CCHCHCHCH(C)O* dissociation into CHCHCHC* and CCHO* on Ru(10-11) by harmonic transition-state theory on r2SCAN+rVV10//rev-vdW-DF2 (remark: the same calculation in rev-vdW-DF2 missed its lab check on barriers) -> log10 of the forward rate constant in s⁻¹ (200 °C) 9.2, log10 of the forward rate constant in s⁻¹ (300 °C) 10.0, log10 of the forward rate constant in s⁻¹ (400 °C) 10.5, log10 of the backward rate constant in s⁻¹ (300 °C, per site at unit coverages) -1.0
Ir(111), with a quarter layer of O in fcc hollows (2×2), Co atom (bonded to 5 C and Co) of intact adsorbed dicobalt hexacarbonyl tert-butylacetylene, coverage 0.98 per nm² by RPBE ΔSCF on r2SCAN+rVV10 geometries (remark: its lab check passed, but had no case like this; its calibration, in a metal, may not carry over; at best metastable, as a reacted form is lower; less sure for a transition metal in a compound) -> core-level Co 2p3/2 binding energy (from the Fermi level, calibrated to one measured line) 780.03 eV
baddeleyite (zirconium oxide), O_i–O_i center, charge -2, atom: O with 3 Zr at 2.08 to 2.28 Å and 4 O at 2.40 to 2.62 Å, 2.4 Å from the defect by HSE06 ΔSCF on r2SCAN geometries (remark: such values missed their lab check) -> core-level O 1s binding-energy shift (relative to the same site in the perfect crystal) -0.93 eV, core-level O 1s binding-energy shift (relative to the mean over O's sites in the perfect crystal) -1.18 eV
gas-phase EI fragmentation C2HF5 + e⁻ → [CHF2CF2]⁺ + F + 2e⁻, parent molecule: pentafluoroethane by B2GP-PLYP-D3(BJ)//ωB97X-D3(BJ) (remark: this method's mean absolute error is over its lab check's limit) -> thermochemical threshold energy at 0 K 14.19 eV
amorphous SiO2 surface bearing 4.1 OH groups per nm², reaction Hthd → thd* + H* (by O-H scission, opening one of the surface's Si-O bonds; Hthd = 2,2,6,6-tetramethyl-3,5-heptanedione (enol)), 1.45 nm² cell by rev-vdW-DF2//r2SCAN+rVV10 (remark: not checked against measurements; one patch of a glass that a learned potential made; the slab has a lower form) -> reaction energy (from the separated reactants to the adsorbed products, with the surface annealed) -0.41 eV
a-Si3N4 with 4.3 NH2/nm² and 4.3 NH/nm², reaction NH2* + BuCCH → C6H9* + NH3 (BuCCH = 1-hexyne), 1.16 nm² cell, gas at 10 Pa by transition-state theory on optB88-vdW//r2SCAN+rVV10 (remark: r2SCAN+rVV10 missed its lab check on sticking probabilities; its edge-sharing tetrahedra may be unusually reactive; one patch of a glass that a learned potential made; the slab has a lower form; with estimated vibrations) -> log10 of the rate constant of the reaction from the adsorbed state in s⁻¹ (250 °C) -6.4
chlorine-terminated m-HfO2(-111) with a Cl surface density of 9.2 nm⁻², reaction Hf(OCH3)* + 3 Cl* → Hf vacancy + HfCl3(OCH3)(g) at a top Hf atom (originally bonded to 4 O and 3 Cl), 1.31 nm² cell by HSE06-D3(BJ)//r2SCAN+rVV10 (remark: not checked against measurements; includes the strain of a crowded layer; may include a rearrangement of the surface) -> desorption energy of the etch product 2.36 eV
an isolated pair of neutral Fe and W atoms, lowest electronic state found, relative to the separate atoms by scalar-relativistic PBE0 (remark: not checked against measurements; lacks spin-orbit coupling, which matters here) -> interaction energy (1.6 Å apart) 2.962 eV, interaction energy (1.8 Å apart) 0.091 eV, interaction energy (2 Å apart) -0.934 eV
gaseous dichlorobis(cyclopentadienyl)zirconium (ZrCp2Cl2), Zr atom (bonded to 2 Cl and 10 C), isolated molecule by HSE06 ΔSCF on r2SCAN+rVV10 geometries (remark: its lab check passed, but lacked some of these elements; its calibration, in a metal, may not carry over; less sure for a transition metal in a compound) -> core-level Zr 3d5/2 binding energy (from the vacuum level, calibrated to one measured line) 186.98 eV
Cu2O(100) slab with 5.6 bridge-bonded OH per nm² (native Cu oxide model), reaction [C2H5O]* + Hf(NMe2)4 → NMe2* + [C2H5O]Hf(NMe2)3 (Hf(NMe2)4 = tetrakis(dimethylamido)hafnium) at a full inhibitor layer of ethanol (bound by EtOH + OH* → C2H5O* + H2O; 5.6 per nm²), 1.43 nm² cell, gas at 10 Pa by transition-state theory on optB88-vdW//r2SCAN+rVV10 (remark: not checked against measurements; a higher saddle may lie on the way; from a constrained structure, not a true saddle; with estimated vibrations) -> Arrhenius activation energy of the reaction from the adsorbed state (250 °C) 2.21 eV, log10 of the rate constant of the reaction from the adsorbed state in s⁻¹ (250 °C) -11.4, log10 of the reaction probability per collision (250 °C) -24.0
cubic zinc-blende GaN with 20.8% of the cations substituted by Sc, stress-free, one quasi-random Ga38Sc10N48 cell by r²SCAN (remark: the same calculation in HSE06 missed its lab check) -> computed band gap (counting any defect levels) 2.73 eV
B2* → 2 B* on Rh(111) by rev-vdW-DF2 -> B-B distance in the transition state (breaking bond) 2.10 Å, magnitude of the transition state's imaginary frequency (rigid slab) 301 cm-1, net Bader charge on the adsorbate in the transition state 0.64 e, zero-point correction to the forward barrier -0.03 eV
low-density a-InGaZnO4 (ρ = 5.53 g/cm³), In atom (bonded to 6 O; 3.54 Å from the defect) at an O vacancy holding two H (charge +2; as one H on metal and a hydroxyl; the missing O was bonded to 3 In and 1 Ga; nearest metals Ga at 1.9 Å, In at 2.3 Å, In at 2.4 Å, In at 2.6 Å and In at 3.5 Å) by LAK on r2SCAN geometries (remark: such values missed their lab check, which had only other elements; a learned potential made the glass; includes a lasting rearrangement of the glass; the sign means little, as η is near 1) -> quadrupole coupling C_Q of ¹¹⁵In 205 MHz
diamond cubic silicon, Zn_Si, charge -1, spin 1/2, about Cs symmetry, nucleus: Si with 4 Si at 2.36 Å, 5.94 Å from the atom with the most spin, mean of 2 alike by HSE06 (remark: the isotropic part lacks core polarization) -> isotropic ²⁹Si hyperfine coupling a -12.9 MHz, axial ²⁹Si hyperfine coupling b (A∥ = a + 2b) -4.25 MHz
4H-SiC (P63mc), vacancy on C's site, 4H polytype, hexagonal (h) C site, charge +2, no free-carrier scattering, 1e20 defects/cm³, 300 K, relaxation-time approximation by r2SCAN + T-matrix and Boltzmann transport (remark: this method missed its lab check on dopants that give free carriers; the defect's scattering is probably a little low; a lower structure may have been missed; this charge state may not be the stable one) -> phonon frequency (below which 50% of the heat is carried) 2.6 THz, phonon mean free path (below which 50% of the heat is carried) 1600 nm
wurtzite GaN (P63mc), Mo on Ga's site, charge +3 by r²SCAN (remark: such values missed their lab check, which had only other elements) -> initial-state Ga 2p binding-energy shift from the perfect crystal (mean over 12 atoms 3.3 Å from the defect's centre) 1.39 eV
cubic copper (Cu) (Fm-3m), in compression along [110], other stresses relaxed by r²SCAN (remark: past the first instability in r2SCAN) -> true compressive stress (at 20% compressive strain) 135.3 GPa, true compressive stress (at 22% compressive strain) 170.4 GPa, true compressive stress (at 24% compressive strain) 213.1 GPa, true compressive stress (at 26% compressive strain) 264.1 GPa, true compressive stress (at 28% compressive strain) 325.1 GPa, true compressive stress (at 30% compressive strain) 397.2 GPa
H interstitial in amorphous In-Ga-Zn-O (In:Ga:Zn = 1:1:2), mean over O sites bonded to 3 In + 1 Zn by r²SCAN (remark: a learned potential made the glass; not checked against measurements) -> energy relative to the average O site (charge +1) 0.14 eV
initially bare anatase TiO2(101), after replacing 5.2 O per nm² by S, reaction O(surface) + 1/2 S2(g) → S(surface) + 1/2 O2(g), 1.16 nm² cell by HSE06//r2SCAN+rVV10 (remark: not checked against measurements) -> mean reaction energy (from zero up to this coverage) 1.93 eV
free-standing (011) slab of polar orthorhombic (Pca21) Hf0.5Zr0.5O2 with 8 cation layers, polar axis c, Hf and Zr in alternate planes, 1×2 cell, with 3 × (OH⁻ added on the positive face and H⁺ added on the negative face) per 75 Å² cell by r2SCAN+rVV10 (remark: not checked against measurements; it may have no barrier to the lower form; sensitive to the arrangement of H; only metastable; the k-mesh can miss a band edge) -> ionisation energy (polarization's positive face) 6.65 eV, ionisation energy (polarization's negative face) 6.57 eV, electron affinity (polarization's positive face) 2.43 eV, electron affinity (polarization's negative face) 2.36 eV, computed band gap (counting any surface states) 4.22 eV
amorphous In-Ga-Zn oxide (In:Ga:Zn = 5:1:3), Zn atom (bonded to 4 O; 3.56 Å from the defect) at interstitial H (charge +1; as a hydroxyl; nearest metals Ga at 2.4 Å, Zn at 2.5 Å, Zn at 2.6 Å, Zn at 3.1 Å and Ga at 3.2 Å) by r²SCAN (remark: such values missed their lab check; a learned potential made the glass; includes a lasting rearrangement of the glass) -> quadrupole coupling C_Q of ⁶⁷Zn 42.5 MHz, field-gradient asymmetry η 0.65
the reaction Al(CH3)3* + TiCl4* → Al(CH3)3Cl* + TiCl3* on Al-terminated Al3Ti(110) by rev-vdW-DF2 (remark: further bonds break past the saddle) -> Ti-Cl distance in the transition state (breaking bond) 3.42 Å, Al-Cl distance in the transition state (forming bond) 3.46 Å, magnitude of the transition state's imaginary frequency (rigid slab) 63 cm-1, net Bader charge on the adsorbate in the transition state -2.13 e, zero-point correction to the forward barrier -0.02 eV
gaseous WOCl4, name: tetrachlorooxotungsten by binary-encounter-Bethe (BEB) theory on Hartree-Fock orbitals with an ωB97M-V threshold (remark: not checked against measurements; Hartree-Fock's electronic state may differ from DFT's) -> total electron-impact ionization cross section at 12 eV 0.0822 Å², total electron-impact ionization cross section at 15 eV 1.16 Å², total electron-impact ionization cross section at 20 eV 4.84 Å², total electron-impact ionization cross section at 30 eV 10.3 Å², total electron-impact ionization cross section at 50 eV 15.0 Å², total electron-impact ionization cross section at 70 eV 16.1 Å²
hexagonal lanthanum(III) oxide (P-3m1), N_O–V_La center, charge +1, spin 1/2, on the O site with 4 La at a mean 2.39 Å, about C1 symmetry, nucleus: La with 6 O at 2.34 to 2.56 Å and 1 N at 3.26 Å, 3.26 Å from the atom with the most spin by HSE06 (remark: the isotropic part lacks core polarization) -> principal ¹³⁹La hyperfine value (smallest in size) -1.52 MHz, principal ¹³⁹La hyperfine value (middle in size) -3.99 MHz, principal ¹³⁹La hyperfine value (largest in size) -4.36 MHz